Computed values

- Pb$_4$H$_8$N$_2$S$_2$ (C2/c, no. 15), in the unit cell of Sn$_4$H$_8$N$_2$S$_2$: r²SCAN+rVV10+SOC (remark: doubtful) conduction-band effective mass 0.69 mₑ
- RbLiHfF$_6$ (P312, no. 149): vdW-DF-C09 conduction-band effective mass 0.59 mₑ
- alpha-N (Pa-3, no. 205), uniaxial strain ε = -2.4% along [110]: TASK conduction-band effective mass 2.24 mₑ
- Li3RhH6 (C2/m): vdW-DF2 conduction-band effective mass 1.02 mₑ
- Kr (P6$_3$/mmc, no. 194), at p = 8 GPa: HSE06+D3 conduction-band effective mass 0.34 mₑ; vs measured: Kr (solid, Fm-3m) at ambient pressure: electron mass 0.5 m_e (from Wannier series of methyl iodide impurity, impurity absorption spectra)
- C$_7$H$_5$NS$_5$ (P-1, no. 2), uniaxial strain ε = -0.5% along [100]: HISS conduction-band effective mass 1.56 mₑ
- UCdO4 (R-3m), +3% biaxial strain in the (0001) plane: HSE (remark: doubtful) conduction-band effective mass 3.43 mₑ
- KGaSnS$_4$ (I-4, no. 82): HSE conduction-band effective mass 0.47 mₑ